Calculated properties

Al2 Co4 Cr1 Ni1 in R$\bar{3}$m
functional: HSE06
net magnetization: 1.3 μB/atom

trinickel diselenide (Ni$_3$Se$_2$) in Cmcm, in the Ni$_3$Te$_2$ lattice
functional: r²SCAN
mean NN distance: 2.537 Å
mean radius of the first coordination shell around the selenium site: 2.619 Å

Cs2Ag2ZrSe4 in C222
functional: GGA-PBEsol
lowest Γ-point phonon frequency excluding acoustic modes (imaginary reported as negative): 32.67 cm⁻¹

ordered SnSe$_{0.5}$Te$_{0.5}$, 2D form
functional: HSE12s
ionisation energy: 4.5 eV

Nb1 Ni12 Sb2 Zr1 in I4/mmm
functional: r²SCAN
density of states N(E) averaged over approximately E$_F$ ± 0.4 eV: 0.568 states/eV per atom
Voigt–Reuss–Hill shear modulus: 80.92 GPa
Young's modulus E in the Hill approximation: 213.1 GPa
c$_{11}$: 267.2 GPa
c$_{12}$: 158.3 GPa
c$_{13}$: 152.4 GPa

cuprous oxide (Cu$_2$O) in P4$_2$/mnm
functional: GGA-PBEsol
density of states N(E) averaged over approximately E$_F$ ± 0.2 eV: 0.136 states/eV per atom

YAu in Cmcm
functional: HSE06
density of states N(E) averaged over approximately E$_F$ ± 0.2 eV: 0.590 states/eV per atom
avg. Fermi velocity v$_F$: 4.202 10⁵ m/s

TiMo3 in Fm-3m, at 5 GPa
functional: r²SCAN
K$_0$: 250 GPa

F2 Mn1 S6 in C2/m, (010) biaxial strain, ε = -3.6%
functional: M11
remark: doubtful: the k-points may have missed a band edge, or a crossing of bands
theoretical band-gap energy: 7.0 eV

stannite-type copper zinc silicon sulfide, (110) biaxial strain, ε = +1.6%
functional: PET-OMat-S (machine-learned potential)
energy relative to the unstrained structure: 4.333 meV per atom
mean in-plane normal stress in the tension-positive convention: 2.322 GPa

YRhZn4 in F-43m
functional: WC
hole conductivity effective mass (directional harmonic mean): 0.136 m_0

Bi2 La1 Si1 in P4/mmm
functional: GGA-PBEsol
ΔE$_f$: -0.4 eV atom⁻¹